Calculated properties

Calculations on the second transition state in the aqueous cleavage of the B-F bond of [B(OH)2F-F]⁻ by OH⁻ (3 further explicit waters, etchant at 1 mol/L, dissociative path; at this point: B-O forms and H transfer) with B3LYP-D4/C-PCM (remark: continuum solvation is poor at so high a charge) yield a r(B–F_leaving) of 3.719 angstrom, an abs(ν_imag) of 247 1/cm, a forming B–O bond distance of 1.980 angstrom and an angle θ between the incipient bond and the bond to the leaving group (LG) of 39 degrees.

Calculations on the isolated neutral C–Bi diatomic system (lowest-energy electronic solution found, vs. two non-interacting atoms) with scalar-relativistic r2SCAN (remark: not checked against measurements; lacks spin-orbit coupling, which matters here) yield an interaction energy at a separation of 1.4 Å of 7.650 eV, an interaction energy at a separation of 1.5 Å of 2.970 eV, an interaction energy at a separation of 1.6 Å of 0.060 eV, an interaction energy at a separation of 1.8 Å of -2.538 eV and an interaction energy at a separation of 2 Å of -2.978 eV.

Calculations on NiAl (CsCl structure) Σ3 (112)[1-10] STGB containing S substituted for Al (solute coverage 1.24 atoms/nm²) with r2SCAN + Landauer transport (remark: this method missed its lab check on pure metals' clean boundaries; may not be converged) yield an added area-specific resistance vs. the undoped boundary of 0.173 fΩ m², a resistance-area product of 0.463 fΩ m², an electron reflection coefficient R (mean) of 32.7 % and an areal Landauer conductance of 0.7048 ×10¹⁵ S/m².

With optB88-vdW//rev-vdW-DF2, we obtain for the reaction 6 AlH3(N(CH3)3)(g) + 1/2 [ScI3]2(g) → Al3Sc(s) + 3 AlI(g) + 6 N(CH3)3(g) + 9 H2(g) (remark: this method missed its lab check, putting depositions too far uphill) an E_elec(products) − E_elec(reactants) of 5.54 eV, a reaction free energy at 200 °C with each gas at 1 bar of -1.81 eV, a reaction free energy at 300 °C with each gas at 1 bar of -3.23 eV and a reaction free energy at 400 °C with each gas at 1 bar of -4.67 eV.

With HISS, we obtain for Os replacing Zr (OsZr) in m-ZrO2 (total magnetic moment 2 μB for q = +2 and 3 μB for q = +1) (remark: a lower electronic state was found; the host also self-traps holes; such values missed their lab check) a classical (Franck-Condon) emission energy for radiative hole capture at charge +1 of 0.26 eV and a vertical optical ionization energy, hole to the valence band, initial charge state +2 of 3.56 eV.

With DFT (PBEsol), we obtain for Mg/V co-doped rocksalt AlN with 33.3% Mg and 16.7% V on the cation sites (fully relaxed Al24Mg16V8N48 supercell, one special quasi-random structure) (remark: not checked against measurements) an a of 4.155 angstrom.

Calculations on gaseous InH2Ph with PBE0-D3(BJ) yield an In-L bond length (L bound through H) of 1.727 angstrom, an In-L bond length (L bound through C) of 2.140 angstrom, a partial charge on the central In from IAO population analysis of 0.66 e and a Bader charge of the central In atom of 1.16 e.

Calculations on MoO2Cl2 adsorbed on a full inhibitor layer of pivalic acid (bound by tBuCOOH → C5H9O* + O* + ½ H2; 2.6 per nm²), less one molecule per cell, on bare Mo(110) (1.54 nm² cell) with r2SCAN+rVV10 (remark: not checked against measurements) yield an E_ads of the molecule (negative = bound) of -4.23 eV.